α-tungsten
functional: GGA-PBEsol
bulk elastic modulus: 325 GPa
measured: bulk modulus = 300 GPa (single crystal, from single-crystal elastic constants)

B5N3As2 (R3m)
functional: PET-OMat-S (machine-learned potential)
bulk elastic modulus: 192 GPa

Hf9Ta3In10 intermetallic (C2/m, #12)
functional: SevenNet-0 (machine-learned potential)
bulk elastic modulus: 112 GPa

zincblende cadmium(II) oxide
functional: WC
bulk elastic modulus: 112 GPa
measured: CdO (Fm-3m): bulk modulus = 140 GPa

tin lead aluminum oxide SnPbAl4O8 (Pm, #6)
functional: SevenNet-0+D3(BJ) (machine-learned potential)
bulk elastic modulus: 62 GPa

Ga3Al2As2Sb3 (Cm, #8)
functional: MACE-MPA-0 (machine-learned potential)
bulk elastic modulus: 53 GPa

cubic BaSnO3 (Pm-3m)
functional: r²SCAN
bulk elastic modulus: 164 GPa
measured: bulk modulus = 146 GPa (cubic, ceramic)

Si6Ge5Sn (P3m1, #156)
functional: GFN1-xTB (tight binding)
bulk elastic modulus: 74 GPa

In6PNAs2Sb2 (Cm, #8)
functional: PET-MAD-S 1.6 (machine-learned potential)
bulk elastic modulus: 57 GPa

hafnium titanium nitride HfTi2N3 (P2/m, #10)
functional: MACE-MPA-0 (machine-learned potential)
bulk elastic modulus: 256 GPa

In3Ga2P3As2 (Imm2)
functional: PET-MAD-S 1.6 (machine-learned potential)
bulk elastic modulus: 65 GPa

Al2NP (R3m)
functional: GGA-PBEsol
bulk elastic modulus: 109 GPa